Calculated properties

α-NaFeO2-type SrHfN2 by r²SCAN -> theoretical band gap 0.66 eV
MnInGaAlO6 (P1) by HSE06 -> theoretical band gap 3.00 eV
HgBe4Se5 (Cc) by r²SCAN+rVV10 -> theoretical band gap 2.78 eV
Li12AgTi5Si6O29 (P4mm) by r²SCAN -> theoretical band gap 0.76 eV
LaCuSiTe4 (Cc) by HSE06+D3 -> theoretical band gap 1.35 eV
Ca4Mg3CdAs4I4 (P-3m1) by HSE06 -> theoretical band gap 2.23 eV
Mn5AgAs2 (P4/nmm) by r²SCAN+rVV10 -> theoretical band gap 0.00 eV
CuAlSn2P4 (I-4) by r²SCAN+rVV10 -> theoretical band gap 1.01 eV
ScHS (P-6m2) by HSE06 -> theoretical band gap 1.70 eV
Au2RuSe3 (P21) by r²SCAN+rVV10 -> theoretical band gap 0.13 eV
TiRuO4 (I41md) by r²SCANh -> theoretical band gap 0.98 eV
Rb2HgSnTe4 (I-42m) by G0W0 with spin-orbit coupling -> theoretical band gap 1.39 eV
Li24MnO13(O2) (P-1) by HSE06 -> theoretical band gap 3.20 eV
LuNiO2 (C2/m) by r²SCAN+U -> theoretical band gap 2.34 eV
SrMnO2 (P63mc) by HSE06 -> theoretical band gap 3.04 eV
AcAg3Sc2O6 (P63/mcm) by TASK -> theoretical band gap 3.28 eV